Calculated properties

transition-state theory with Eckart tunneling on ωB97M-V//ωB97X-D3(BJ) predicts that the gas-phase formation of Zn(OH)2 and C2H6 from Zn(C2H5)(OH) and H2O by protonolysis (remark: this method missed its lab check on rates) has a log10 rate constant (cm3 molecule-1 s-1, 100 °C, high-P limit) of -25.4, a log10 rate constant (cm3 molecule-1 s-1, 200 °C, high-P limit) of -23.0, a log10 rate constant (cm3 molecule-1 s-1, 300 °C, high-P limit) of -21.4 and a log10 rate constant (cm3 molecule-1 s-1, 400 °C, high-P limit) of -20.1.
transition-state theory with Eckart tunneling on ωB97M-V//ωB97X-D3(BJ) (ωB97X-V for some structures) gives the gas-phase reaction WCl5 + cyclo[OSiH2OSiH2OSiH2OSiH2] → W(OSiH2OSiH2OSiH2OSiH2Cl)Cl4 (second reactant: a molecular model of a siloxane ring of four Si; surface modeled: silica) (remark: not checked against measurements; strong spin-orbit coupling is left out) a log10 rate constant (cm3 molecule-1 s-1, 100 °C, high-P limit) of -19.6, a log10 rate constant (cm3 molecule-1 s-1, 200 °C, high-P limit) of -18.8, a log10 rate constant (cm3 molecule-1 s-1, 300 °C, high-P limit) of -18.2 and a log10 rate constant (cm3 molecule-1 s-1, 400 °C, high-P limit) of -17.8.
transition-state theory with Eckart tunneling on PW6B95-D3(BJ)//ωB97X-D3(BJ) gives the gas-phase abstraction ScCp2Cl + H → ScCp2 + HCl (remark: not checked against measurements) a log10 rate constant (cm3 molecule-1 s-1, 100 °C, high-P limit) of -15.3, a log10 rate constant (cm3 molecule-1 s-1, 200 °C, high-P limit) of -14.0, a log10 rate constant (cm3 molecule-1 s-1, 300 °C, high-P limit) of -13.3 and a log10 rate constant (cm3 molecule-1 s-1, 400 °C, high-P limit) of -12.8.
transition-state theory with Eckart tunneling on r2SCAN-D4//ωB97X-D3(BJ) gives the metathesis reaction BBr3 + Al(C2H5)3 → BBr2CH2CH3 + Al(C2H5)2Br in the gas phase (remark: not checked against measurements; overstated, as the saddle lies below the reactants) a log10 rate constant (cm3 molecule-1 s-1, 100 °C, high-P limit) of -15.6, a log10 rate constant (cm3 molecule-1 s-1, 200 °C, high-P limit) of -15.6, a log10 rate constant (cm3 molecule-1 s-1, 300 °C, high-P limit) of -15.6 and a log10 rate constant (cm3 molecule-1 s-1, 400 °C, high-P limit) of -15.5.
transition-state theory with Eckart tunneling on PW6B95-D3(BJ)//ωB97X-D3(BJ) predicts that the gas-phase protolysis Sc(Me-amd)Cp2 + N2H4 → Sc(NH2NH)Cp2 + HMe-amd (HMe-amd: N,N'-dimethylacetamidine, Me-amd: N,N'-dimethylacetamidinate) (remark: the same calculation in ωB97M-V missed its lab check on rates; overstated, as the saddle lies below the reactants) has a log10 rate constant (cm3 molecule-1 s-1, 100 °C, high-P limit) of -18.0, a log10 rate constant (cm3 molecule-1 s-1, 200 °C, high-P limit) of -16.2, a log10 rate constant (cm3 molecule-1 s-1, 300 °C, high-P limit) of -15.8 and a log10 rate constant (cm3 molecule-1 s-1, 400 °C, high-P limit) of -15.7.
transition-state theory with Eckart tunneling on PW6B95-D3(BJ)//ωB97X-D3(BJ) predicts that the gas-phase oxidative addition Rh(EtCp)(CO) + HF → RhH(EtCp)F(CO) (remark: the same calculation in ωB97M-V missed its lab check on rates; may be far slower at low pressure) has a log10 rate constant (cm3 molecule-1 s-1, 100 °C, high-P limit) of -15.7, a log10 rate constant (cm3 molecule-1 s-1, 200 °C, high-P limit) of -15.2, a log10 rate constant (cm3 molecule-1 s-1, 300 °C, high-P limit) of -14.9 and a log10 rate constant (cm3 molecule-1 s-1, 400 °C, high-P limit) of -14.7.
transition-state theory with Eckart tunneling on PW6B95-D3(BJ)//ωB97X-D3(BJ) gives gas-phase abstraction from RhH(PF3)4 by atomic chlorine to form Rh(PF3)4 and HCl (remark: not checked against measurements; in ωB97M-V at 300 °C it's limited by collisions, so only an upper bound; overstated, as the saddle lies below the reactants) a log10 rate constant (cm3 molecule-1 s-1, 100 °C, high-P limit) of -9.4, a log10 rate constant (cm3 molecule-1 s-1, 200 °C, high-P limit) of -9.4, a log10 rate constant (cm3 molecule-1 s-1, 300 °C, high-P limit) of -9.3 and a log10 rate constant (cm3 molecule-1 s-1, 400 °C, high-P limit) of -9.3.
transition-state theory with Eckart tunneling on r2SCAN-D4//ωB97X-D3(BJ) gives the gas-phase formation of B(OCH3)3 and CH4 from B(CH3)(OCH3)2 and CH3OH by protonolysis (remark: the same calculation in ωB97M-V missed its lab check on rates) a log10 rate constant (cm3 molecule-1 s-1, 100 °C, high-P limit) of -31.5, a log10 rate constant (cm3 molecule-1 s-1, 200 °C, high-P limit) of -28.1, a log10 rate constant (cm3 molecule-1 s-1, 300 °C, high-P limit) of -25.8 and a log10 rate constant (cm3 molecule-1 s-1, 400 °C, high-P limit) of -24.1.
transition-state theory with Eckart tunneling on PW6B95-D3(BJ)//ωB97X-D3(BJ) predicts that the gas-phase ligand exchange Rh(EtCp)(cod) + AlCl3 → Rh(cod)Cl + Al(EtCp)Cl2 (cod: 1,5-cyclooctadiene) (remark: not checked against measurements; in ωB97M-V at 300 °C it's limited by the products' separation, so only an upper bound; overstated, as the saddle lies below the reactants) has a log10 rate constant (cm3 molecule-1 s-1, 100 °C, high-P limit) of -23.9, a log10 rate constant (cm3 molecule-1 s-1, 200 °C, high-P limit) of -20.5, a log10 rate constant (cm3 molecule-1 s-1, 300 °C, high-P limit) of -18.3 and a log10 rate constant (cm3 molecule-1 s-1, 400 °C, high-P limit) of -16.7.
transition-state theory with Eckart tunneling on PW6B95-D3(BJ)//ωB97X-D3(BJ) gives the gas-phase ligand exchange B(CH3)3 + Si(CH3)3(N(CH3)2) → B(CH3)2(N(CH3)2) + Si(CH3)4 (remark: not checked against measurements) a log10 rate constant (cm3 molecule-1 s-1, 100 °C, high-P limit) of -36.8, a log10 rate constant (cm3 molecule-1 s-1, 200 °C, high-P limit) of -32.6, a log10 rate constant (cm3 molecule-1 s-1, 300 °C, high-P limit) of -29.8 and a log10 rate constant (cm3 molecule-1 s-1, 400 °C, high-P limit) of -27.8.
transition-state theory with Eckart tunneling on PW6B95-D3(BJ)//ωB97X-D3(BJ) predicts that the abstraction ScBr3(g) + GeH3(g) → ScBr2(g) + GeH3Br(g) (remark: not checked against measurements; in ωB97M-V at 300 °C it's limited by the products' separation, so only an upper bound; a lower saddle may exist; overstated, as the saddle lies below the reactants) has a log10 rate constant (cm3 molecule-1 s-1, 100 °C, high-P limit) of -19.9, a log10 rate constant (cm3 molecule-1 s-1, 200 °C, high-P limit) of -17.7, a log10 rate constant (cm3 molecule-1 s-1, 300 °C, high-P limit) of -16.3 and a log10 rate constant (cm3 molecule-1 s-1, 400 °C, high-P limit) of -15.2.
transition-state theory with Eckart tunneling on ωB97M-V//ωB97X-D3(BJ) predicts that the metathesis reaction GeH4 + AlI3 → GeH3I + AlHI2 in the gas phase (remark: not checked against measurements) has a log10 rate constant (cm3 molecule-1 s-1, 100 °C, high-P limit) of -25.6, a log10 rate constant (cm3 molecule-1 s-1, 200 °C, high-P limit) of -23.0, a log10 rate constant (cm3 molecule-1 s-1, 300 °C, high-P limit) of -21.2 and a log10 rate constant (cm3 molecule-1 s-1, 400 °C, high-P limit) of -20.0.
transition-state theory with Eckart tunneling on PW6B95-D3(BJ)//ωB97X-D3(BJ) predicts that the gas-phase formation of SiHBrI2 and H2 from SiH2I2 and HBr by protonolysis (remark: the same calculation in ωB97M-V missed its lab check on rates) has a log10 rate constant (cm3 molecule-1 s-1, 100 °C, high-P limit) of -33.0, a log10 rate constant (cm3 molecule-1 s-1, 200 °C, high-P limit) of -28.8, a log10 rate constant (cm3 molecule-1 s-1, 300 °C, high-P limit) of -26.0 and a log10 rate constant (cm3 molecule-1 s-1, 400 °C, high-P limit) of -23.9.
transition-state theory with Eckart tunneling on r2SCAN-D4//ωB97X-D3(BJ) gives the metathesis reaction SiCl2(CH2CH3)2 + Zn(C2H5)2 → SiCl(CH2CH3)3 + Zn(C2H5)Cl in the gas phase (remark: not checked against measurements) a log10 rate constant (cm3 molecule-1 s-1, 100 °C, high-P limit) of -31.5, a log10 rate constant (cm3 molecule-1 s-1, 200 °C, high-P limit) of -28.3, a log10 rate constant (cm3 molecule-1 s-1, 300 °C, high-P limit) of -26.1 and a log10 rate constant (cm3 molecule-1 s-1, 400 °C, high-P limit) of -24.6.
transition-state theory with Eckart tunneling on PW6B95-D3(BJ)//ωB97X-D3(BJ) predicts that the gas-phase addition pathway from VOCl3 + Si2H6 to V(SiH3O)(SiH3)Cl3 (remark: not checked against measurements; may be far slower at low pressure) has a log10 rate constant (cm3 molecule-1 s-1, 100 °C, high-P limit) of -29.4, a log10 rate constant (cm3 molecule-1 s-1, 200 °C, high-P limit) of -26.4, a log10 rate constant (cm3 molecule-1 s-1, 300 °C, high-P limit) of -24.4 and a log10 rate constant (cm3 molecule-1 s-1, 400 °C, high-P limit) of -22.9.
transition-state theory with Eckart tunneling on PW6B95-D3(BJ)//ωB97X-D3(BJ) predicts that the gas-phase protolytic release of MeCpH from (MeCp)Rh(chd) by CH3SH, leaving Rh(CH3S)(chd) (MeCpH: 1-methylcyclopentadiene, chd: 1,3-cyclohexadiene) (remark: the same calculation in ωB97M-V missed its lab check on rates; part of the path wasn't followed, so the barrier may be higher) has a log10 rate constant (cm3 molecule-1 s-1, 100 °C, high-P limit) of -27.3, a log10 rate constant (cm3 molecule-1 s-1, 200 °C, high-P limit) of -24.7, a log10 rate constant (cm3 molecule-1 s-1, 300 °C, high-P limit) of -22.9 and a log10 rate constant (cm3 molecule-1 s-1, 400 °C, high-P limit) of -21.7.
transition-state theory with Eckart tunneling on ωB97M-V//ωB97X-D3(BJ) gives the gas-phase abstraction Ru(Me-amd)2(CO)2 + OH → Ru(CH3NC(CH2)NCH3)(Me-amd)(CO)2 + H2O (Me-amd: N,N'-dimethylacetamidinate) (remark: not checked against measurements) a log10 rate constant (cm3 molecule-1 s-1, 100 °C, high-P limit) of -13.7, a log10 rate constant (cm3 molecule-1 s-1, 200 °C, high-P limit) of -13.6, a log10 rate constant (cm3 molecule-1 s-1, 300 °C, high-P limit) of -13.4 and a log10 rate constant (cm3 molecule-1 s-1, 400 °C, high-P limit) of -13.3.
transition-state theory with Eckart tunneling on PW6B95-D3(BJ)//ωB97X-D3(BJ) predicts that the gas-phase protolysis ZrCl4 + CH3SH → Zr(CH3S)Cl3 + HCl (remark: the same calculation in ωB97M-V missed its lab check on rates) has a log10 rate constant (cm3 molecule-1 s-1, 100 °C, high-P limit) of -21.6, a log10 rate constant (cm3 molecule-1 s-1, 200 °C, high-P limit) of -19.9, a log10 rate constant (cm3 molecule-1 s-1, 300 °C, high-P limit) of -18.7 and a log10 rate constant (cm3 molecule-1 s-1, 400 °C, high-P limit) of -17.9.
transition-state theory with Eckart tunneling on PW6B95-D3(BJ)//ωB97X-D3(BJ) predicts that the gas-phase addition Mo((CH3)3CN)2Cl2 + NH3 → Mo((CH3)3CNH)((CH3)3CN)(NH2)Cl2 (remark: not checked against measurements; may be far slower at low pressure) has a log10 rate constant (cm3 molecule-1 s-1, 100 °C, high-P limit) of -25.8, a log10 rate constant (cm3 molecule-1 s-1, 200 °C, high-P limit) of -23.5, a log10 rate constant (cm3 molecule-1 s-1, 300 °C, high-P limit) of -21.9 and a log10 rate constant (cm3 molecule-1 s-1, 400 °C, high-P limit) of -20.7.